[ωB97M-V//r²SCAN+rVV10] CH4 on fluorinated rutile GeO2(110) (5.6 terminal F and 5.6 bridging F per nm²), intact molecule, surface coverage 0.93 nm^-2 (remark: not checked against measurements; depends on the slab's thickness): energy of adsorption, negative when adsorption is favorable = -0.16 eV
[rev-vdW-DF2] CF/c-TaN(100), clean surface, distorted, intact molecule, surface coverage 0.65 nm^-2 (remark: the same calculation in r2SCAN+rVV10 missed its lab check; distant slab atoms move, so it may depend on the cell's size; the thin slab distorts; the surface is metastable, as it has a lower form; at best metastable, as a reacted form is lower in r2SCAN+rVV10): energy of adsorption, negative when adsorption is favorable = -3.91 eV